DFT results

monoclinic ZrO2, tantalum–strontium complex (TaZr–SrZr), charge -2, spin 1/2, about C1 symmetry, nucleus: Zr with 7 O at 2.06 to 2.27 Å, 3.42 Å from the atom with the most spin
functional: PBEsol on HSE06 geometries
remark: not checked against measurements
CQ(⁹¹Zr): -22.4 MHz